Q: What does r²SCAN+rVV10 give for a (100) slab of AsTe (Fm-3m, no. 225)?
A: The specific surface energy is 0.38 J m⁻².